DFT results

When Ga$_3$B$_5$In$_4$P$_8$As$_4$ (C2) is calculated with PBEsol, the formation enthalpy is -0.1 eV/atom.

We ran PBEsol on Cu$_3$Zn (P6$_3$/mmc) and found that its formation enthalpy is -0.1 eV/atom. Experimentally, Cu3Zn (phase not stated) has a formation enthalpy of -30.1 kJ/mol (298 K).

When Zr$_2$Ta$_2$MoC$_5$ (Imm2) is calculated with PET-OMat-S (machine-learned potential), the formation enthalpy is -0.6 eV/atom.

We ran r2SCAN on Mn$_3$CrAl$_4$B$_4$ (Cm) (remark: doubtful: it includes the strain energy of another functional's geometry) and found that its formation enthalpy is -0.3 eV/atom.

When RhAsP (P2$_1$/c) is calculated with WC (remark: doubtful: it includes the strain energy of another functional's geometry), the formation enthalpy is -0.6 eV/atom.

When AgHg$_2$InSe$_2$S$_2$ (Fmm2) is calculated with mBEEF, the formation enthalpy is -0.3 eV/atom.

We ran SevenNet-0 (machine-learned potential) on BaCaPb$_2$Sn$_4$O$_{12}$ (P4/mmm) and found that its formation enthalpy is -1.8 eV/atom.

When AlB3P2As2 (P3m1) is calculated with OFR2 (remark: doubtful: it includes the strain energy of another functional's geometry), the formation enthalpy is -0.1 eV/atom.

When NbRuAl$_2$ (P4/mmm) is calculated with PBEsol, the formation enthalpy is -0.5 eV/atom.

When NpSe (neptunium monoselenide) (Fm$\bar{3}$m) is calculated with r2SCAN, the formation enthalpy is -1.6 eV/atom.

We ran MS-B86bl on LaIrZn (P$\bar{6}$2m) and found that its formation enthalpy is -0.5 eV/atom.

When Pb$_2$SnSSe$_2$ (P$\bar{3}$m1) is calculated with HSE06 (remark: doubtful: it includes the strain energy of another functional's geometry), the formation enthalpy is -0.5 eV/atom.

When Zn$_5$HgSe$_4$Te$_2$ (P31m) is calculated with r2SCAN, the formation enthalpy is -0.6 eV/atom.

We ran SevenNet-0 (machine-learned potential) on breyite (CaSiO3) (P-1) and found that its formation enthalpy is -3.0 eV/atom. In the lab, it shows a formation enthalpy of -1628.4 kJ/mol, or -3.3754 eV/atom (α (cyclowollastonite), 298.15 K).

We ran r2SCAN on CdSnO$_3$ (cadmium metastannate) (R$\bar{3}$c) and found that its formation enthalpy is -1.6 eV/atom.

When Ta$_3$Ti$_2$Ru$_7$ (P$\bar{3}$m1) is calculated with PET-OMat-S (machine-learned potential), the formation enthalpy is -0.2 eV/atom.